Calculated properties

formula	space group	system	method	remark	result
Al3Lu	Pm-3m	interstitial O next to a vacancy of Lu	PBEsol + defect scattering theory	not checked against measurements	residual resistivity per atomic percent in the dilute limit 23.4 μΩ cm per at.%
MgO(111) (hydroxylated, bridging OH: 13.1 nm⁻²)	-	Cl atom (in Cl3Ti; bonded to Ti; accepting an H bond from O; Cl-Ti 2.46 Å) of the adsorbed product of the step O-H* + TiCl4 → O-TiCl3* + HCl, coverage 1.09 × 10¹⁴ cm⁻²	r²SCAN+rVV10	the product may have lower forms	d(H···A) of the H-bond accepted from O 2.26 Å; height along the surface normal, measured from the adsorbate-free slab's topmost heavy atom 2.6 Å
wurtzite ZnO	-	Rh_Zn, charge 0, spin 3/2, about C3v symmetry, nucleus: O with 3 Zn at 1.96 Å and 1 Rh at 2.14 Å, 2.14 Å from the atom with the most spin	hybrid DFT (HSE06)	-	p-orbital spin population in the atom's PAW sphere 0.097 electrons
normal Ge-Ge bond near the interface between nitrided GeO2 and Ge(001)	-	site with 3 Ge and 1 O neighbors in amorphous GeO2, 0.1 Å away from interface 2	DFT (r2SCAN)	one site in one model; not converged with the cell's size; the same calculation in HSE06 missed its lab check	defect effective U parameter centered on charge state -1 -1.27 eV
alpha-quartz SiO2	P3221	O_i-S_O, charge -1, spin 1/2, about C1 symmetry, nucleus: S with 1 Si at 2.09 Å and 1 O at 2.40 Å, part of the defect and with the most spin	DD-PBE0 on HSE06 geometries	this charge is never the stable one	³³S NQCC -39.0 MHz; Voronoi spin population of the atom 0.767 electrons
(0001) face of beta-Si3N4 bearing 6.0 fluorine atoms and 6.0 NH per square nanometer	-	ligand transfer F* + Si(CH3)3(NMe2) → NMe2* + SiF(CH3)3, which hands NMe2 to a top Si atom (originally bonded to 3 N and 1 F), in-plane supercell area: 1.50 nm2	r²SCAN+rVV10	-	Bader charge of the reacting F atom at the transition state -0.89 e; Bader charge of the reacting N atom at the transition state -1.51 e
cation-codoped polar orthorhombic ZrO2 containing Zn (6.25% of cation sites) and Mo (6.25% of cation sites)	-	fully relaxed, one Zr28Zn2Mo2O64 SQS, uniform shift-across (SA) switching path through Pbcm, O passing through the cation planes	r²SCAN+rVV10	this method missed its lab check; real films switch at far lower fields	forward intrinsic coercive field (maximum-slope estimate from the switching path) 12.0 MV/cm; E_c (intrinsic, max. path slope, backward) 11.0 MV/cm
rock salt TaC	Fm-3m	S_Ta	RPBE	not checked against measurements	minimum principal component of the elastic dipole tensor (positive = expansive) -1.1 eV; median of the three elastic dipole tensor eigenvalues (positive when the crystal tends to expand) -1.1 eV; highest principal component of the elastic dipole tensor, P_max (positive for expansion of the host) 2.5 eV
amorphous SiO2 with one OH group to six Si (modelled as Si36O75H6)	-	reaction Si-OH + H2S → Si-SH + H2O of one molecule with one Si-OH bond, at one 1.61 Å bond picked as typical, with the attacked Si bonded to 4 O, and the leaving O to 1 H and 1 Si at an angle of 117° to the bond, at the transition state	r²SCAN+rVV10	the glass is a bond-switching model; the highest of 2 saddles; a higher saddle may lie on the way	wavenumber of the imaginary mode with the remaining glass immobilised 55 cm-1; separation between the Si under attack and the departing O 2.24 Å; distance between the attacked Si and the S of the molecule 2.17 Å; separation of the migrating hydrogen from the molecule-derived sulfur 2.36 Å; O(leaving)–H(transferred) distance 0.97 Å
Ge(100) (2×1) dimer surface, one SH and one H per dimer, SH on the same-side atom of successive dimers	-	reaction S-H* + WF6 → S-WF5* + HF (first ligand exchange), 1.28 nm² simulation cell	HSE06-D3(BJ)//r²SCAN+rVV10	not checked against measurements	E_ads of the unreacted molecule (negative = bound) -0.39 eV; ΔE_rxn from the separated reactants to the separated products 0.09 eV; energy of the adsorbed products relative to the separated reactants, before desorption 0.09 eV; desorption energy of the volatile product 0.00 eV
In-Zn-O in the amorphous phase (In:Zn at. ratio 2:1)	-	In atom (bonded to 6 O at 2.12 to 2.28 Å), quenched sample no. 4, free of defects	HSE06 on r²SCAN geometries	such values missed their lab check, which had only other elements; a learned potential made the glass	C_Q(¹¹⁵In) 142 MHz
Ni (bulk)	Fm-3m	etch reaction Ni(s) + 2 HCl(g) + CO(g) → NiCl2(CO)(g) + H2(g)	RPBE//r²SCAN+rVV10	not checked against measurements; another spin state is close in energy	net reaction energy per atom removed 0.28 eV
cleavage of the Si–Si bond in the Si cluster model Si(OH)3-SiH(SiH3)2 by aqueous F⁻	-	associative pathway, 3 additional explicit waters, etchant concentration 1 mol/L	r²SCAN-D4/SMD//B3LYP-D4	this method missed its lab check; the change with temperature is unreliable	log10(k_Eyring/s⁻¹) per bond at 80 °C with 1 mol/L etchant 5.9
solid Mn(C13H19)(CO)2 (C13H19 has SMILES C=CCCc1c(C)c(C)c(C)[c-]1C)	-	molecular crystal, P21/c symmetry, primitive-cell Z = 4, hypothetical structure with the Re analogue as template	rev-vdW-DF2	-	density 1.470 g/cm^3; unique-axis length 13.647 Å
Ga-Zn-O in the amorphous phase (Ga:Zn at. ratio 1:2)	-	O atom (bonded to 2 Ga and 1 Zn; 3.25 Å from the defect) at interstitial H (charge -1; as a hydroxyl; nearest metals Zn at 2.5 Å, Ga at 2.5 Å, Zn at 2.6 Å, Ga at 2.7 Å and Zn at 2.8 Å)	DFT (r2SCAN)	not checked against measurements; a learned potential made the glass; it may ionize in a larger cell; metals trap two of the electrons, and in HSE06 such forms are almost never as stable as charge +1; without the cell's charged background, about 0.2 eV higher per unit of positive charge; with the core hole its sign may differ	initial-state O 1s core-level shift (CLS) from the mean O binding energy in the defect-free film 0.20 eV; change in the atom's initial-state O 1s binding energy on introducing the defect -0.07 eV
the gas-phase oxidative addition Pt(CH2CHCH2)2 + CH4 → PtH(CH2CHCH2)2(CH3)	-	-	ωB97X-D3(BJ)	-	molar activation entropy from infinitely separated reactants along the singlet reaction path at 1 bar and 298 K -127.5 J/(mol K); ZPE(TS) − ΣZPE(isolated reactants) for the singlet path -2.7 kJ/mol